DFT results

PBEsol on r²SCAN geometries run on Au on Ta's site in amorphous Ni50Ta50, mean over sites (remark: the same calculation in r2SCAN missed its lab check; a learned potential made the glass; only 2 sites gave a value; sites were chosen for an easy hop of the host's atom) finished: vacancy-mechanism activation energy referenced to Ta self-diffusion, ΔEm − Eb with Eb positive for attraction = 0.16 eV
PBEsol on r²SCAN geometries run on substitutional rhenium on an tantalum site in a-Cu50Ta50, arithmetic mean over sites (remark: the same calculation in r2SCAN missed its lab check; a learned potential made the glass; only 1 site gave a value; sites were chosen for an easy hop of the host's atom) finished: vacancy-mechanism activation energy referenced to Ta self-diffusion, ΔEm − Eb with Eb positive for attraction = 1.49 eV